## ordered Sn$_{0.5}$Ge$_{0.5}$S$_{0.75}$Se$_{1.25}$ [P3m1], neutral S-on-Sn antisite (S$_{\mathrm{Sn}}$) (next to 3 S and 3 Se), 36-atom cell, μ$_{i}$ = μ$_{i}$(pure element)
r²SCAN results
remark: doubtful: it includes the strain energy of another functional's geometry
ΔE$_{f}$: 2.6 eV

## Ga4P3Sb [P3m1], neutral P interstitial, 32-atom cell, from the pure elements
HSE results
remark: doubtful: it includes the strain energy of another functional's geometry
ΔE$_{f}$: 2.9 eV

## AgMgCsS$_{2}$ [Cmme], neutral Mg-on-Ag antisite (Mg$_{\mathrm{Ag}}$), 30-atom cell, μ$_{i}$ = μ$_{i}$(pure element)
r²SCAN results
ΔE$_{f}$: 0.6 eV

## Si3C [P-3m1], neutral C-on-Si antisite (next to 3 C), 32-atom cell, Si-rich
PBEsol+D3(BJ) results
remark: doubtful: it includes the strain energy of another functional's geometry
ΔE$_{f}$: 3.8 eV

## ordered Sn$_{0.5}$Ge$_{0.5}$ [P2$_{1}$], neutral Ge vacancy defect (v$_{\mathrm{Ge}}$) (site 1 of 3), 24-atom supercell, Sn-rich conditions
PET-OMat-S (machine-learned potential) results
ΔE$_{f}$: 1.2 eV

## Pd$_{9}$ZrCa$_{2}$ [P4/mmm], neutral Pd vacancy defect (v$_{\mathrm{Pd}}$) (site 2 of 4), 24-atom cell, μ$_{i}$ = μ$_{i}$(pure element)
GGA-PBEsol results
ΔE$_{f}$: 1.0 eV

## laitakarite (Bi$_{4}$Se$_{2}$S), neutral B interstitial (B$_{\mathrm{i}}$), 28-atom cell, μ$_{i}$ = μ$_{i}$(pure element)
r2SCAN+D3(BJ) results
ΔE$_{f}$: 2.7 eV

## ordered InP$_{0.25}$As$_{0.75}$ [R-3m], neutral As vacancy defect (v$_{\mathrm{As}}$) (site 2 of 2), 32-atom cell, μ$_{i}$ = μ$_{i}$(pure element)
HSE results
remark: doubtful: it includes the strain energy of another functional's geometry
ΔE$_{f}$: -0.2 eV